Simulation summary

Compound	System	Method	Remark	Result
a-InZnO (In:Zn = 2:1)	O atom (neighbours Zn at 1.90 Å (which has 4 O), In at 2.18 Å (5 O), In at 2.22 Å (6 O), In at 2.40 Å (6 O)), defect-free, quenched sample 7	r2SCAN ΔSCF	not checked against measurements; a learned potential made the glass	core-level O 1s binding-energy shift (relative to its element's mean in the defect-free film) 0.43 eV
beta-gallium oxide	As_{Ga}, on the Ga site with 4 O neighbours at a mean 1.84 Å, net spin 0 μB at charge +2 and 1 μB at charge +1	DFT-HSE06	one charge is never the lowest (negative U); such energies were too low in their lab check	vertical photoionization energy (electron release from charge +1) 2.74 eV